DFT results

* Mn_Ru at the Σ5 (210)[001] STGB of CsCl-type RuAl, one solute atom per 1.19 nm²: DFT-PBEsol (remark: not checked against measurements) segregation energy at the most stable site, relative to a substitutional site in bulk RuAl (negative = favorable segregation) -0.65 eV
* W substituting for Al at the coincidence interface of RuAl(110) with Ti-terminated TiN(111), one solute atom per 1.64 nm², matched at 13:21 surface cells, rotated by 11.3°, TiN strained by 1.7% and -1.2%: DFT-PBEsol (remark: not checked against measurements; an idealized interface, with no sites tried inside the TiN) segregation energy at the most stable site, relative to a substitutional site in bulk RuAl (negative = favorable segregation) 0.09 eV